DFT results

Task: estimate the ωB97M-V/SMD//B3LYP-D4 result for the second transition state in the aqueous cleavage of the Si-C bond of SiF3-CH3 (a cluster model of a low-k organosilicate) by HF2⁻ (4 further explicit waters, etchant at 1 mol/L, associative path; at this point: Si-F forms and H transfer).
Answer: Si–C(leaving group) Wiberg bond index 0.74, central Si atomic charge (IAO) 1.91 e, leaving C atom charge (IAO) -0.94 e and Si-F WBO (bond being formed) 0.20

Q: What does PBE0-D3(BJ)//ωB97X-D3(BJ) give for the gas-phase dissociative ionization e⁻ + [InH3]2 → InH3⁺ (as loosely held pieces) + InH3 + 2 e⁻ (remark: not checked against measurements)?
A: The E_th (thermochemical, 0 K) is 10.43 eV.

Q: What does scalar-relativistic Hartree-Fock give for an isolated pair of neutral Tc and Pt atoms (lowest electronic state found, relative to the separate atoms) (remark: not checked against measurements; lacks spin-orbit coupling, which matters here)?
A: The interaction energy ΔE_int at 1.8 Å is 6.508 eV, the interaction energy ΔE_int at 2 Å is 2.080 eV and the interaction energy ΔE_int at 2.2 Å is 0.211 eV.

Q: What does HISS give for an As dangling bond (backed by two Ga and one As) near the interface of Al2O3 on As-terminated GaAs(001) (1.2 Å into the GaAs from interface 1, the upper As-terminated (001) face of GaAs against Al2O3, total charge 0, reaction: As• + H2 → As-H + H) (remark: one path at one site in one model; the dangling bond's spin starts on another atom; a route with other bond changes is lower; the released atom ends up bonded, not free; not checked against measurements)?
A: The forward reaction barrier is 0.75 eV and the activation energy for the reverse reaction, E_a,r is 0.71 eV.